Calculated properties

| Compound | Symmetry | System | Theory | ΔE (RPBE) relative to the lower-lying structure in the trial report [meV per atom] |
|---|---|---|---|---|
| α-platinum dioxide | P-3m1 | compare: structure | RPBE against the same structure | -58 |
| potassium aluminum sulfate | P-3m1 | compare: structure | RPBE against the same structure | 23 |
| potassium tetrafluorozincate | Fd-3m | compare: structure | RPBE against the same structure | 35 |
| bismuth oxide | Iba2 | compare: structure | RPBE against the same structure | -3 |
| In(OH)3 | R3c | compare: structure | RPBE against the same structure | 35 |
| strontium metatantalate | P4/mmm | compare: structure | RPBE against the same structure | 25 |
| monoclinic Dy2O3 | C2/m | compare: structure | RPBE against the same structure | 58 |
| Ba$_{2}$CrPaO$_{6}$ | P4/mbm | compare: structure | RPBE against the same structure | 35 |
| MgTa2O6 | P42/mnm | compare: structure | RPBE against the same structure | 9 |
| potassium hexafluoroniobate | P-31c | compare: structure | RPBE against the same structure | -11 |
| rocksalt-derived Mg$_{2}$NbN$_{3}$ | C2/m | compare: structure | RPBE against the same structure | 50 |
| λ-manganese dioxide | - | compare: structure | RPBE against the same structure | 6 |